Computed values

We ran r²SCAN on Ge-substituted ZnO (P63mc, Zn-site dopant fraction 2.08%, dopant density 8.8×10²⁰ cm⁻³) (neutral impurities periodically arranged on sites of 3m symmetry, cell dimensions from r2SCAN for the undoped crystal) (remark: not checked against measurements) and found that its relative change in lattice parameter c on relaxing the cell is 0.377 %, its linear strain transverse to c on releasing the cell constraint is 0.124 %, its (Δa/a)/N_dopant is 2.36 Å3 and its computed shift in band-gap energy when only the dopants' lattice strain is included is -0.012 eV.

When ZnO (P63mc) with Ta on 6.25% of the Zn sites (2.6×10²¹ cm⁻³) (periodic array of neutral dopants, at the undoped r2SCAN lattice, site symmetry 1) is calculated with r²SCAN (remark: not checked against measurements; the host is distorted throughout the cell; another form is close in energy, and other methods may prefer it), the relative change in lattice parameter c on relaxing the cell is 3.491 %, the linear strain transverse to c on releasing the cell constraint is 0.173 %, the (Δa/a)/N_dopant is 4.84 Å3 and the computed shift in band-gap energy when only the dopants' lattice strain is included is -0.098 eV.